{"compound": "NHNH_ads on molybdenum (111)", "method": "r²SCAN+rVV10//rev-vdW-DF2", "remark": "the same calculation in rev-vdW-DF2 missed its lab check on binding energies", "adsorption free energy in the harmonic approximation at 200 °C and 10 Pa [eV]": -2.01, "adsorption free energy in the harmonic approximation at 300 °C and 10 Pa [eV]": -1.76, "adsorption free energy in the harmonic approximation at 400 °C and 10 Pa [eV]": -1.50}